Calculated properties

r²SCAN gives O interstitial near the amorphous La2O3/amorphous SiO2 interface (5.3 Å into the amorphous La2O3 from interface 1, bonded to 3 La + 1 O at charge +2, bonded to 4 La at charge -2) (remark: one site in one model; includes a wider rearrangement of the stack; the defect moves or rebonds away from this site; the same calculation in HSE06 missed its lab check) a Fermi level above the amorphous La2O3 VBM at which charge states 0 and -2 have equal formation energy of 0.81 eV.

ωB97X-D3(BJ) predicts that gaseous Co(CF3)(CO)4 (name: tetracarbonyl(trifluoromethyl)cobalt) has a zero-point vibrational energy (ZPVE) of 1.302 eV.

RPBE on rescaled rev-vdW-DF2 geometries gives N-terminated ε-TaN(10-11) with Mg in place of one N atom in the top plane (Mg relaxes off the site) (remark: the same calculation in rev-vdW-DF2 missed its lab check on pure metals; reference state: metastable, as a structure with a displaced host atom lies over 1 eV lower) a seg. energy (ref. like site at depth 4.8 Å, negative favors this site) of -7.67 eV.

rev-vdW-DF2//r2SCAN+rVV10 predicts that the etch step (*Cl)2(*O)2(*OH)InCl → the surface without it + InCl3(g) (InCl3 leaving; once the site has reacted with 3 HCl) on clean bixbyite In2O3(111) surface (1.78 nm² cell) (remark: not checked against measurements; it's only for a move to another site; other bonds change too) has a reaction energy to the adsorbed products, before desorption of -0.04 eV.

HISS predicts that a vacant arsenic site paired with nitrogen incorporated on the arsenic sublattice (Va_{As}–N_{As}) in ZB gallium arsenide (net spin 0 μB at charge +1 and 1 μB at charge 0) (remark: one charge is never the lowest (negative U)) has a configuration coordinate displacement ΔQ for the +1/0 transition of 4.56 amu^½ Å and a largest single-atom relaxation between charge states +1 and 0 of 0.50 Å.

RPBE predicts that a Ge dangling bond with mixed back-bonding (two Si, one Ge) near SiO2-covered relaxed Si0.25Ge0.75(001) (0.9 Å into the Si0.25Ge0.75 from interface 1, total charge 0, reaction: Ge-H + H′2 → Ge-H′ + HH′) (remark: one path at one site in one model; the same calculation in HSE06 missed its lab check) has an activation energy of the forward reaction of 2.95 eV.

r2SCAN-D4//ωB97X-D3(BJ) gives gaseous RhClI2 (remark: a ground state's spin is unsure) a S–T gap (E_triplet − E_singlet) of -13.6 kJ mol⁻¹.

r²SCAN predicts that interstitial H near the Al2O3/Al0.25Ga0.75N(0001) interface (4.6 Å into the amorphous Al2O3 from interface 2, the N face, (000-1), of Al0.25Ga0.75N against Al2O3, bonded to 1 O at charge +1, bonded to 1 Al at charge -1) (remark: one site in one model; one charge is only metastable; its depth differs with its charge; the same calculation in HSE06 missed its lab check) has an E(+1/0) − E_V, with E_V of Al0.25Ga0.75N of 4.10 eV.

rev-vdW-DF2 predicts that MoF5 adsorbed on the Mo(110) surface precovered with 14.3 × 10^14 Al atoms/cm² (1.12 nm² cell) (remark: this method missed its lab check on clean surfaces; an adsorbed state may be short-lived; it may split as it lands) has an adsorption energy, with more negative values meaning stronger binding of -3.63 eV and an adsorption energy penalty vs. the clean surface (positive = weaker binding) of 0.37 eV.

B3LYP-D4/C-PCM predicts that the third transition state in the aqueous cleavage of the Si-O bond of Si(OH)3-OAs(OH)2 (a cluster model of arsenic-doped oxide) by H2F3⁻ (3 further explicit waters, etchant at 1 mol/L, associative path; at this point: Si-O breaks and H transfer) has a Si-O bond distance (bond to the leaving group) of 2.268 Å and a magnitude of the imaginary frequency ν‡ of 124 cm⁻¹.

HSE06 gives Y on Hf's site next to a vacancy of O in HfSiO4 (space group I41/amd) (charge 0, spin 1/2, about Cs symmetry, nucleus: O with 1 Si at 1.62 Å, 1 Hf at 2.11 Å and 1 Y at 2.33 Å, 3.5 Å from the atom with the most spin, mean of 2 alike) (remark: this charge is never the stable one) a ¹⁷O HFC principal value A_ii (lowest in magnitude) of -2.30 MHz, a principal component of A(¹⁷O) with the second-largest magnitude of -2.40 MHz, a ¹⁷O principal hyperfine coupling constant (largest in magnitude) of -7.90 MHz and a core contribution to the ¹⁷O Fermi contact term of 1.30 MHz.

HSE06 ΔSCF on r2SCAN geometries gives a Ga atom (neighbours O at 1.89, 1.93, 1.93 and 2.14 Å; H at 1.65 Å; nearest metal Ga at 2.89 Å; 1.65 Å from the defect) at an O vacancy holding one H (charge +1; as H on metal; the missing O was bonded to 1 In and 2 Ga; nearest metals Ga at 2.0 Å, In at 2.1 Å, Ga at 3.0 Å, Ga at 3.1 Å and Ga at 3.6 Å) in a-In-Ga-O (cation ratio In:Ga = 1:5) (remark: not checked against measurements; a learned potential made the glass; without the cell's charged background, about 0.2 eV higher per unit of positive charge) a Ga 2p BE shift vs. mean Ga BE of the defect-free film of 0.82 eV.

harmonic transition-state theory on optB88-vdW//rev-vdW-DF2 predicts that the decomposition of adsorbed WOF4 to adsorbed WOF3 and adsorbed F on silicon-terminated tetragonal WSi2(112) with 14.5 preadsorbed fluorine atoms per square nanometer (1.24 nm² cell) (remark: the same calculation in rev-vdW-DF2 missed its lab check on clean surfaces' barriers; the surface itself rearranges; the layer has a lower arrangement that the search missed; the layer rearranges into a higher form than its reference, and a lower one may exist; may include a further rebuilding of the surface; may be too fast, as any rise to the separated fragments isn't counted) has a log10 k_fwd (s⁻¹) at 200 °C of -9.1, a log10 k_fwd (s⁻¹) at 300 °C of -5.4 and a log10 k_fwd (s⁻¹) at 400 °C of -2.9.

ωB97X-D3(BJ) predicts that the prereactive complex in the gas-phase abstraction reaction of ScBr3 with CH3 forming ScBr2 and CH3Br (doublet) has an entropy difference ΔS vs. free reactants (298 K, 1 bar) of -116.3 J/(mol K), a length of the additional Sc-C bond between the two reactants of 2.52 Å, a Mayer bond order (MBO) of the additional Sc–C bond linking the reactants of 0.44, a Hirshfeld fragment charge (first reactant) of -0.24 e and a summed atomic spin populations Σρ_spin of the reactant 1 fragment of 0.17.

PBEsol ΔSCF on r2SCAN+rVV10 geometries predicts that an O atom (bonded to C, and to Hf of the surface) of intact adsorbed CO2 on fluorine-terminated m-HfO2(001) with a bridging F density of 7.6 nm⁻² (coverage 0.95 per nm²) (remark: its lab check passed, but had no case like this; one of several forms of this termination; the surface is metastable, as it has a lower form) has an O 1s BE (vs. E_vac of the adsorbate-free surface, one-point calibration to experiment) of 540.98 eV and a ΔBE(O 1s) vs. the substrate peak of 4.46 eV.

transition-state theory with Eckart tunneling on ωB97M-V//ωB97X-D3(BJ) (ωB97X-V for some structures) gives the gas-phase protolysis RuCl2(CO)3 + CH3OH → Ru(CH3O)Cl(CO)3 + HCl (remark: this method missed its lab check on rates; the pair may be trapped as a complex) a common logarithm of the high-pressure limiting rate coefficient in cm³ molecule⁻¹ s⁻¹ at 100 °C of -18.4, a common logarithm of the high-pressure limiting rate coefficient in cm³ molecule⁻¹ s⁻¹ at 200 °C of -17.0, a common logarithm of the high-pressure limiting rate coefficient in cm³ molecule⁻¹ s⁻¹ at 300 °C of -16.3 and a common logarithm of the high-pressure limiting rate coefficient in cm³ molecule⁻¹ s⁻¹ at 400 °C of -15.9.

HSE06 on r2SCAN geometries predicts that an O atom (of a hydroxyl; neighbours Zn at 2.03 Å (which has 5 O), In at 2.23 Å (5 O); H at 0.977 Å; 0.98 Å from the defect) at two interstitial H from a split H2 (charge 0; as one H on metal and a hydroxyl; the metals nearest to either H are Zn at 1.6 Å, Zn at 1.7 Å, Zn at 2.5 Å, Zn at 2.5 Å and In at 2.7 Å) in amorphous In-Zn oxide (In:Zn = 1:3) (remark: such values missed their lab check; a learned potential made the glass; includes a lasting rearrangement of the glass) has a ¹⁷O quadrupolar coupling constant C_Q of -5.89 MHz and an EFG asymmetry parameter η of 0.33.

HSE06+D3(BJ)//r2SCAN+rVV10 gives Re_6/β-Si3N4(0001) (bare surface) (lowest form found, unreacted with the surface) (remark: the same calculation in r2SCAN+rVV10 missed its lab check; the surface is metastable, as it has a lower form) a cluster binding energy per atom vs. separated adatoms on the surface (positive = bound) of 0.08 eV and a cohesive energy per atom of the adsorbed cluster, including its bonding to the surface, vs. free atoms (positive = bound) of 5.77 eV.

r2SCAN+rVV10 gives the band of the symmetric N-C stretch of CH3 bonded to N (mixed with the rock of CH3 bonded to N; Si-N stretch of N bonded to two C and Si; the higher in wavenumber of 2 such; one mode per cell) at the reacting site after the step Hf-O-H* + SiH(NMe2)3 → Hf-O-SiH(NMe2)2* + HNMe2 (earlier: HfCl4 binds at O-H and loses Cl as HCl, then H2O replaces the grafted group's Cl with OH, releasing HCl (three times)) on α-cristobalite SiO2(101) with 4.9 single silanols per nm² (1.6 nm² cell) (remark: the product may have lower forms) a mean bond distance of the stretching bonds of 1.451 Å, a bond-projected interatomic force constant in Cartesian coordinates of 21.2 eV/Å² and a contribution of the assigned motion to the band of 40 %.

optB88-vdW//rev-vdW-DF2 gives CO on Rh(100) (1.16 nm² cell) an average adsorption energy per adsorbate at a coverage of 12.0 nm⁻² (negative if bound) of -1.85 eV and an average adsorption energy per adsorbate at a coverage of 13.8 nm⁻² (negative if bound) of -1.73 eV.

RPBE gives Cu diffusion along the coincidence interface of Ir(111) with O-terminated α-quartz SiO2(0001) (matched at 13:4 surface cells, rotated by 13.9°, SiO2 strained by -0.4% and -0.4%) (remark: the same calculation in r2SCAN missed its lab check; an idealized interface) an activation energy for diffusion along [-101] (including any defect formation energy) of 1.36 eV, an activation energy for diffusion along [1-21] (including any defect formation energy) of 1.36 eV, an activation energy difference relative to bulk diffusion, along the easiest direction of -2.45 eV and a Q_gb,min − Q_bulk + E_seg of -3.54 eV.

r²SCAN gives one extra Sb atom in AlTa2C (space group P63/mmc) (having taken the site of one Al, which it pushed off) a local magnetic moment on Sb of 0 μ_B, a relaxation volume ΔV_rel of 16.9 Å^3, a d_min(Sb-Ta) of 2.84 Å and a d_min(Sb-Al) of 3.15 Å.

r2SCAN+rVV10 gives polar orthorhombic (Pca21) HfO2 with Y on 12.5% of the cation sites and compensating vacancies on 3.12% of the O sites ((001) film at -2% biaxial strain, one quasi-random Hf28Y4O62 cell, single domain, axis 1 the long one and 3 along the polarization as counted from fluorite) a clamped-ion piezoelectric constant e33 of 0.52 C/m2, an internal-strain part of the piezoelectric stress constant e33 of -0.89 C/m2 and a clamped-ion component C33 of the elastic tensor of 459 GPa.

RPBE predicts that adsorbed AsH3 on bare Ni(111) (coverage 1.20 per nm², intact) (remark: at best metastable, as a reacted form is lower in r2SCAN+rVV10) has a shortest adsorbate–surface As–Ni distance of 2.32 Å.